| crystal | symmetry | method | result |
|---|---|---|---|
| AuAgBa2 | P2_1/m | r2SCAN meta-GGA | cell volume per atom 34.8 Å³ per atom |
| Ga4Zn3NiLa2 | P-4m2 | r2SCAN meta-GGA | La-site Vzz 4.28 ×10²¹ V/m²; η of the EFG at La 0.66; magnitude of e²qQ/h at the La site 21.3 MHz; frequency of the uppermost La NQR line 4.36 MHz; Ni-site Vzz -0.65 ×10²¹ V/m²; η of the EFG at Ni 0.00 |
| ScSr2LiSi2 | Ibam | r2SCAN meta-GGA | cell volume per atom 26.1 Å³ per atom |
| Y4GeSbSe2 | P2/m | r2SCAN+rVV10 | ρλ product along the least favorable axis 28.6 ×10⁻¹⁶ Ω m² |